Computed values

formula  symmetry  method  remark  mixing energy relative to HfZrTiNi4As4 and HfZrTiNi4P4 in the Pm structure [meV atom⁻¹]
monoclinic Ni4TiZrHfAsP3  Pm  LDA  doubtful: it includes the strain energy of another functional's geometry  -15.94